First-principles data

Calculations on the (Si_C + H_i) complex in C (space group Fd-3m, cubic) (charge -1) with r²SCAN (remark: such values missed their lab check) yield an initial-state C 1s binding-energy shift from the perfect crystal (mean over 3 atoms 1.7 Å from the defect's centre) of -2.64 eV, an initial-state C 1s binding-energy shift from the perfect crystal (mean over 3 atoms 2.0 Å from the defect's centre) of -0.83 eV, an initial-state C 1s binding-energy shift from the perfect crystal (mean over 3 atoms 2.3 Å from the defect's centre) of -0.82 eV, an initial-state C 1s binding-energy shift from the perfect crystal (one atom 2.5 Å from the defect's centre) of -2.39 eV, an initial-state C 1s binding-energy shift from the perfect crystal (mean over 4 atoms 2.7 Å from the defect's centre) of -0.77 eV and an initial-state C 1s binding-energy shift from the perfect crystal (mean over 3 atoms 3.5 Å from the defect's centre) of -1.02 eV.

With r²SCAN, we obtain for the point defect v_Si in 4H-CSi (4H polytype, charge -4, on the Si site with 4 C at 1.88 to 1.89 Å) (remark: such values missed their lab check) an initial-state C 1s binding-energy shift from the perfect crystal (mean over 3 atoms 2.1 Å from the defect's centre, the lower in value of 2 sorts there) of -3.25 eV and an initial-state C 1s binding-energy shift from the perfect crystal (one atom 2.1 Å from the defect's centre, the higher in value of 2 sorts there) of -3.07 eV.